| formula | system | theory | remark | surface-normal component of the infrared intensity per cell [km/mol] |
|---|---|---|---|---|
| α-cristobalite SiO2(101) surface with 4.9 single silanol groups per nm² | band of the Hf-N stretch of NH2 bonded to Hf (mixed with the motion of the slab's own bonds; one mode per cell) at the reacting site after the step O-HfCl3* + NH3 → O-HfCl2(NH2)* + HCl (earlier: HfCl4 binds at O-H and loses Cl as HCl), 1.6 nm² surface cell | DFT (PBEsol) | not checked against measurements; another conformer than in r2SCAN+rVV10; the product may have lower forms; less sure, as it couples to atoms that were held | 4.1 |